Simulation summary

Crystal	Symmetry	Functional	Result
YbTe3O8	P-1	DFT-r2SCAN	mean Bader basin volume (Yb) 13.3 Å³; mean Bader basin volume (Te) 13.9 Å³; mean Bader basin volume (O) 13.3 Å³
RbPbCuF6	Imma	r2SCAN+U	mean Bader basin volume (Rb) 27.4 Å³; mean Bader basin volume (Pb) 20.9 Å³; mean Bader basin volume (Cu) 7.0 Å³; mean Bader basin volume (F) 15.4 Å³
Sr3Co2Ga3	C2/m	DFT-r2SCAN	mean Bader basin volume (Sr) 21.0 Å³; mean Bader basin volume (Co) 19.7 Å³; mean Bader basin volume (Ga) 31.6 Å³
Y8C3Se4S	R-3m	DFT-r2SCAN	mean Bader basin volume (Y) 14.9 Å³; mean Bader basin volume (C) 22.1 Å³; mean Bader basin volume (Se) 30.3 Å³; mean Bader basin volume (S) 25.7 Å³
Na2SbB3O8	P21/c	DFT-r2SCAN	mean Bader basin volume (Na) 9.1 Å³; mean Bader basin volume (Sb) 8.7 Å³; mean Bader basin volume (B) 1.4 Å³; mean Bader basin volume (O) 15.3 Å³
CaAgSF	P4/nmm	DFT-r2SCAN	mean Bader basin volume (Ag) 17.6 Å³; mean Bader basin volume (Ca) 12.5 Å³; mean Bader basin volume (S) 25.4 Å³; mean Bader basin volume (F) 12.9 Å³
Ta2MoMn	Pmma	DFT-r2SCAN	mean Bader basin volume (Ta) 15.1 Å³; mean Bader basin volume (Mo) 17.3 Å³; mean Bader basin volume (Mn) 14.2 Å³
Cu2SnGeAs4	I-4	DFT-r2SCAN	mean Bader basin volume (Cu) 15.7 Å³; mean Bader basin volume (Sn) 24.8 Å³; mean Bader basin volume (Ge) 19.6 Å³; mean Bader basin volume (As) 26.1 Å³